Calculated properties

[PBE0-D3(BJ)] gaseous MoF5(NHtBu): shortest Mo-F distance, centre to ligand = 1.829 angstrom, longest molybdenum-fluorine distance from centre to ligand = 1.844 angstrom, Mo-N bond distance, center to ligand = 1.912 angstrom, q_IAO of the central Mo = 2.19 e, net Bader charge on the Mo center = 3.10 e
[optB88-vdW//rev-vdW-DF2] NH2 adsorbed on Mo(110) precovered with 2.7 CH2CHCH2 per nm², 1.12 nm² cell (remark: the same calculation in rev-vdW-DF2 missed its lab check on clean surfaces): energy of formation from NH₃(g) and H₂(g) = -1.15 eV, change in E_ads with respect to the pristine surface (positive = less strongly bound) = 0.12 eV
[PBE0-D3(BJ)//ωB97X-D3(BJ)] reaction RhOBr₂(g) + e⁻ → RhOBr⁺(g) + Br⁻(g) + e⁻ (remark: not checked against measurements; a ground state's spin is unsure): reaction threshold energy from thermochemistry at 0 K = 8.84 eV
[optB88-vdW//rev-vdW-DF2] surface reaction CF₃CO_ads → CF₂CO_ads + F_ads on single-crystal Ru(0001) (remark: the same calculation in rev-vdW-DF2 missed its lab check): activation energy (Ea) relative to the adsorbed reactant state = 0.72 eV
[transition-state theory on r2SCAN+rVV10] bare W(110) slab, bis(ethylbenzene)molybdenum adsorbed on a full inhibitor layer of pyridine (bound by pyridine → C5H4N* + ½ H2; 4.7 per nm²), less one molecule per cell,, surface cell area 1.48 nm² (remark: not checked against measurements; a structure isn't fully relaxed; with estimated vibrations): Arrhenius activation energy for molecular desorption (250 °C) = 1.27 eV, base-10 logarithm of the Arrhenius A factor for non-dissociative desorption in s⁻¹ at 250 °C = 18.4, log10 of the molecular desorption rate constant in s⁻¹ at 150 °C = 3.3, log10 of the molecular desorption rate constant in s⁻¹ at 250 °C = 6.2, log10 of the molecular desorption rate constant in s⁻¹ at 350 °C = 8.2
[PBEsol] lone copper adatom at a close-packed step on Cu(100) whose edge has indium in every second site (remark: the same calculation in r2SCAN+rVV10 missed its lab check on barriers; the adatom is metastable, as it's lower once it enters or rearranges the surface; it may sink or react before it hops; the added element's arrangement is assumed): migration barrier on the upper terrace, by hopping = 0.627 eV, diffusion barrier for hopping along the lower step edge = 0.464 eV, E_hop for descent over the step (from the upper edge) = 0.739 eV, Ehrlich-Schwoebel (ES) barrier, hopping mechanism, as descent saddle minus terrace saddle = 0.192 eV, Ea for step descent by exchange (initial state at the upper step edge) = 0.214 eV, Ehrlich–Schwoebel barrier for exchange (step-descent saddle energy minus terrace saddle energy) = -0.333 eV
[r2SCAN on r2SCAN+rVV10 geometries] clean NiSi(010) (Pnma setting, b the shortest axis), reacted AlMe2Cl (split into CH3AlCl (on Ni and Si) and CH3 (on Si)), adsorbate coverage of 0.89 per nm² (remark: the thin slab distorts; the surface is metastable, as it has a lower form; other products may be lower): surface work function in the presence of the adsorbate = 4.63 eV
[RPBE//r2SCAN+rVV10] otherwise H-covered Si(001) with a (2×1) reconstruction, reaction Br* + H* → HBr(g) (recombinative desorption) at facing atoms of two dimer rows (Ge-Br and Ge-H), 2.36 nm² supercell (remark: not checked against measurements; a state with two lone dangling bonds may have a lower, spin-polarized form): net reaction energy to the desorbed, separated products = 2.15 eV
[HSE06-D3(BJ)//r2SCAN+rVV10] GaAs(110), with one OH on each top Ga and one H on each top As, etch step *Ga + *AsH + HF(g) + HF(g) → *Ga-F + *AsH-H + HF(g) (HF splitting its H-F bond over Ga and AsH, with a second HF as the proton's relay), 1.35 nm² cell (remark: not checked against measurements; an adsorbed atom ends beneath the surface; the surface is metastable, as it has a lower form): lowest reaction energy found among the sites, separated reactants to separated products = 0.11 eV
[ωB97M-V//ωB97X-D3(BJ)] the gas-phase ion-pair formation e⁻ + VOCl → VCl⁺ + O⁻ + e⁻ (remark: not checked against measurements; unsure, as CCSD(T) disagrees): reaction threshold energy from thermochemistry at 0 K = 12.23 eV
[RPBE on r2SCAN geometries] ruthenium aluminide (space group Pm-3m), vacancy-mediated migration of Cu, on the Al sublattice, in a pair with one Al vacancy (remark: not checked against measurements; a structure wasn't relaxed in its final electronic state; an upper bound; activation energies built on it missed their lab check): 3D migration barrier = 2.99 eV, highest transition-state energy among the impurity hops, referenced to the ground-state impurity–vacancy complex = 1.02 eV
[HSE06 on r2SCAN geometries] low-density non-crystalline InGaZnO₄ (mass density 4.75 g/cm³), O atom (bonded to 2 In and 1 Zn; 3.48 Å from the defect) at interstitial H (charge +1; as a hydroxyl; nearest metals Zn at 2.6 Å, Zn at 2.6 Å and In at 3.1 Å) (remark: such values missed their lab check; a learned potential made the glass): nuclear quadrupole coupling constant C_Q of ¹⁷O = 5.10 MHz
[r2SCAN+rVV10] Se_S defect in a free-standing 1T-SnS₂ monolayer (remark: a lower bound, as the guest's own compounds aren't counted; not checked against measurements): E_f(q = 0), Sn-rich, μ_Se = μ(solid Se) = -0.53 eV, E_f(q = 0), S-rich, μ_Se = μ(solid Se) = 0.16 eV
[ωB97M-V//PBE0-D3(BJ)] gas-phase reaction Zn(C2H5)(acac) → ZnH(acac) + C2H4, acac: acetylacetonate (remark: this method missed its lab check on main-group barriers): single-step activation enthalpy at 298 K = 198.3 kJ/mol
[PBE0-D3(BJ)//ωB97X-D3(BJ)] addition reaction VOCl₃ + SiH₄ → V(SiH₃)(OH)Cl₃ in the gas phase (remark: not checked against measurements; a species has a lower, rearranged form): molar reaction enthalpy ΔrH at T = 298 K = 73.0 kJ/mol
[PBEsol] otherwise H-covered Si(001)-2×1, band of the rock of SiH3 bonded to Si (mixed with the motion of the slab's own bonds; 4 modes per cell) at the reacting site after the step Si2H6(g) → SiH3* + SiH3* (at the two atoms of one dimer (bare Si and bare Si)), 2.4 nm² cell (remark: not checked against measurements; the product may have lower forms): per-cell infrared absorption intensity for light polarized normal to the surface = 0.6 km/mol
[transition-state theory on rev-vdW-DF2//r2SCAN+rVV10 (no better than guessing on published processes)] bare W(110) versus amorphous Si3N4 with 4.3 NH2 and 4.3 NH per nm², initial uptake of MoCl5 after the inhibitor 2,2,6,6-tetramethyl-3,5-heptanedione (enol) (100 Pa; a full layer wherever it stays), precursor at 10 Pa (remark: this method missed its lab check on sticking probabilities; first steps on ideal surfaces, not a film's selectivity; one patch of a glass that a learned potential made; the limits are for a further step that takes 1 s or no time; the slab has a lower form; this approach missed its lab check on selectivity; uptake on Si3N4 may be too high; uptake on W(110) may be too high): lower limit of log10 of the uptake-rate ratio W(110)/Si₃N₄ at 550 °C = 0.4, upper bound of log_10(r_W(110)/r_Si₃N₄), r = uptake rate, at 550 °C = 1.4
[a collision-limit estimate on ωB97M-V//PBE0-D3(BJ)] gas-phase reaction Ir(allyl)(C2H4)2 → Ir(allyl)(C2H4) + C2H4 (remark: not checked against measurements): upper bound on log10(k∞/s⁻¹) at 200 °C = 2.0, upper bound on log10(k∞/s⁻¹) at 300 °C = 4.9, upper bound on log10(k∞/s⁻¹) at 400 °C = 6.9
[optB88-vdW//rev-vdW-DF2] reaction TaCp(CO)4(g) + 2 SiH3N(CH3)2(g) → TaSi2(s) + 2 CH3NCH2(g) + 5/3 CH3CCH(g) + 4 CO(g) + 19/6 H2(g) (remark: this method missed its lab check, putting depositions too far uphill): E_elec(products) − E_elec(reactants) = 7.53 eV, ΔG at 200 °C with each gas at 1 bar = 1.63 eV, ΔG at 300 °C with each gas at 1 bar = 0.54 eV, ΔG at 400 °C with each gas at 1 bar = -0.55 eV
[RPBE] the fcc Ir(001) / 15.2 O atoms per nm² / fcc Ir(001) junction, listed from the bottom up, close-packed rows parallel (remark: the same calculation in r2SCAN missed its lab check; an idealized interface; the parted faces rebuild; a lower structure may exist): W_sep at the weakest cut = 0.72 J/m²
[r2SCAN+rVV10] vitreous SiO₂, one Xe atom, at one cell's limiting aperture, a ring window of 8 Si and 8 O atoms, centered 2.06 Å from the closest atom of the undeformed glass, nearest contact Xe–O 2.79 Å (remark: a learned potential made the glass): jump length across the barrier = 7.2 angstrom, maximum host-atom displacement between the endpoints of the migration step = 0.6 angstrom, migration energy Em for that individual jump from its shallower side, computed with coarser settings = 1.48 eV, ΔE‡ for that one hop from the deeper to the shallower site (coarser settings) = 2.74 eV
[one-shot HSE06 on r2SCAN+rVV10 orbitals and geometries] freestanding (110)-oriented tetragonal HfO₂ (P42/nmc) thin film with a thickness of 6 cation layers, reference cell for hkl: 3.6 × 3.6 × 5.2 Å, O → NH substitutions per face: 2 per 26 Å² (remark: this method missed its lab check; it may have no barrier to the lower form; sensitive to the arrangement of H; only metastable; the k-mesh can miss a band edge): E_vac − E_VBM(bulk) averaged over both surfaces = 7.26 eV
[rev-vdW-DF2] Ti(N(CH3)2)2(NH3)Cl adsorbed on N/Ti-terminated TiN(100): intra-adsorbate Ti–Cl bond length = 2.40 angstrom
[PBEsol ΔSCF on r2SCAN+rVV10 geometries] bare hexagonal La₂O₃(0001) surface, surface O atom (bonded to 2 La, and to Hf of the adsorbate; 0.9 Å above the adsorbate-free surface's top heavy atom) beside the adsorbed product of the step HfCl4 → HfCl3* + Cl*, adsorbate coverage of 0.83 per nm² (remark: its lab check passed, but had no case like this; the product may have lower forms; a little less sure, as it converged slowly): O 1s XPS peak position on a binding-energy scale zeroed at the adsorbate-free surface's vacuum level and calibrated with one measured line = 534.48 eV
[ωB97M-V//ωB97X-D3(BJ)] the gas-phase dissociative ionization e⁻ + n-Si4H10 → Si2H5⁺ + Si2H5 + 2 e⁻, parent molecule: tetrasilane (remark: not checked against measurements): reaction threshold energy from thermochemistry at 0 K = 10.68 eV
[PBEsol] wurtzite AlN co-doped with Mg (16.7% of cation sites) and Hf (16.7% of cation sites), (0001)-oriented film at +1% biaxial strain, single Al₃₂Mg₈Hf₈N₄₈ special quasirandom structure (remark: not checked against measurements): ε⊥^S (static, E ⊥ c) = 9.61, ε33^S (static) = 13.57
[r²SCAN] a-InGaZnO (In:Ga:Zn = 1:3:2), O atom (bonded to 3 Ga; 2.71 Å from the defect) at an O vacancy holding one H (charge +1; as H on metal; the missing O was bonded to 3 Ga; nearest metals Ga at 1.7 Å, Ga at 1.9 Å, Ga at 2.0 Å, Zn at 3.5 Å and Zn at 3.5 Å) (remark: not checked against measurements; a learned potential made the glass; without the cell's charged background, about 0.2 eV higher per unit of positive charge; with the core hole its sign may differ): initial-state chemical shift of the O 1s binding energy from its mean in the defect-free film = 0.83 eV, initial-state O 1s core-level binding energy shift relative to the same atom in the defect-free structure = 0.27 eV
[PBEsol ΔSCF on r2SCAN+rVV10 geometries] gaseous disilazane, N atom (bonded to H and 2 Si), isolated molecular species: N 1s binding energy (referenced to the vacuum level, calibrated to one measured line) = 404.42 eV, N 1s BE shift from N with 3 bonded H neighbors in NH₃ vapor = -1.10 eV
[HSE06] Br on S's site in free-standing monolayer 2H-MoS2 (remark: a further charge may be stable): stable defect charge q (EF = midgap) = 1 e, upper end of the range of stable charges = 1 e, most negative stable charge state = 0.00 e
[PBEsol] wurtzite aluminum nitride, interstitial Zn, defect charge of +2: shortest Zn–N interatomic distance = 1.88 angstrom, k_stretch(Zn–N) for the nearest N = 12.4 eV/Å², 2nd to 3rd shortest Zn–N interatomic distance = 2.20 angstrom, bond-stretching force constant between zinc and each of its 2nd to 3rd closest nitrogen atoms = 0.9 eV/Å², 4th to 5th shortest Zn–N interatomic distance = 2.25 angstrom, k_stretch(Zn–N) for the 4th–5th nearest N = 0.3 eV/Å²
[transition-state theory on rev-vdW-DF2//r2SCAN+rVV10 (no better than guessing on published processes)] clean Mo(110) compared with amorphous SiO₂ with an OH density of 4.1 nm⁻², initial uptake of MoCl5 after the inhibitor acetylacetone (enol) (100 Pa; a layer with a one-molecule gap in each cell wherever it stays), precursor partial pressure 10 Pa (remark: this method missed its lab check on sticking probabilities; first steps on ideal surfaces, not a film's selectivity; one patch of a glass that a learned potential made; the limits are for a further step that takes 1 s or no time; the slab has a lower form; this approach missed its lab check on selectivity; uptake on Mo(110) may be too high; uptake on SiO2 may be too low): lower limit of log10 of the uptake-rate ratio Mo(110)/SiO₂ at 550 °C = -0.2, upper bound of log_10(r_Mo(110)/r_SiO₂), r = uptake rate, at 550 °C = 2.8
[B3LYP-D4/C-PCM] second transition state in the aqueous cleavage of the Si-O bond of SiH2(OH)-OSiH3 (a cluster model of hydrogen silsesquioxane) by water (helped by H3PO4), 3 further explicit waters, etchant at 1 mol/L, associative path; at this point: Si-O breaks and 4 H transfers: d(Si–O) for the bond to the leaving group = 1.888 angstrom, magnitude of the imaginary vibrational frequency = 583 cm-1